Crystal & System & Functional & Remark & Result \\
\hline
Cu interstitial in a-Ta$_{36}$Si$_{14}$N$_{50}$ & relaxed from the largest voids, site-averaged & DFT (r2SCAN) & a learned potential made the glass & Bader partial charge of copper at the transition state of the lowest-activation-energy hop 0.19 e; volume enclosed by the zero-flux surfaces around Cu at the lowest-barrier hop's saddle point 12.8 Å3; Cu magnetic moment at the saddle point of the easiest hop 0.0 μ_B; nearest-neighbour distance of Cu at the saddle point of the lowest-barrier hop 1.97 Å \\
freestanding (100)-oriented tetragonal ZrO$_{2}$ (P42/nmc) thin film with a thickness of 8 cation layers & indexed with a = 3.6 Å, b = 3.6 Å, c = 5.2 Å, coverage of 3 H$_{2}$O per 37 Å² on each surface & r²SCAN on r²SCAN+rVV10 geometries & not checked against measurements & energy with respect to the bulk monoclinic (P21/c) phase and isolated H$_{2}$O at 0 K 24.2 meV per cation; E$_{rel}$ of the parent crystal (reference: bulk monoclinic P21/c) 79.8 meV per cation \\
gaseous FeF(CO) & name: carbonylfluoroiron & CCSD(T)//ωB97X-D3(BJ) & not checked against measurements; not a one-electron transition, so may not be a spectrum's first strong band & vertical IP 8.72 eV \\
the gas-phase reaction Si2H6 + HF → SiH3F + SiH4 & - & ωB97M-V//PBE0-D3(BJ) & not checked against measurements & ΔrH(298 K) -128.3 kJ/mol; reaction Gibbs free energy at 298 K and 1 bar -127 kJ/mol; reaction Gibbs free energy at 500 K and 1 bar -125 kJ/mol; reaction Gibbs free energy at 700 K and 1 bar -123 kJ/mol \\